First-principles data

At the HSE06 level, the point defect Os_Al in wurtzite aluminium nitride (charge +3, spin 1, about C3v symmetry, nucleus: N with 4 Al at 1.86 to 1.91 Å, 3.7 Å from the atom with the most spin, mean of 6 alike) shows a ¹⁴N A-tensor eigenvalue of smallest magnitude of 0.33 MHz, a ¹⁴N A-tensor eigenvalue of intermediate magnitude of 0.47 MHz, a ¹⁴N hyperfine A-tensor eigenvalue with the largest absolute value of 1.14 MHz and a core-polarization contribution to the ¹⁴N isotropic hyperfine coupling constant of -0.22 MHz.